[PBEsol] ZrTa4C5 (C2/m): compression modulus = 321 GPa
[PBE] ordered HgS₀.₅Te₀.₅ (P3m1, no. 156), (112̄0) slab, t_film = 4.4 Å: electron affinity = 3.47 eV
[PBEsol] BiNb₂Ge₂Sb (P4mm, no. 99): a-axis length = 3.734 Å, unit-cell parameter c = 8.275 Å, calculated density = 9.523 g/cm³, average nearest-neighbor distance = 2.754 Å, mean bond length at the Nb site for 9-fold coordination = 2.844 Å
[PBE] ordered Al₀.₇₅In₀.₂₅N (Pm3̄m, no. 221), neutral N vacancy (V_N) (next to 6 Al), 32-atom supercell: mean outward displacement of first-shell atoms from the defect site = 0.049 Å, maximum host-atom displacement Δr_max = 0.049 Å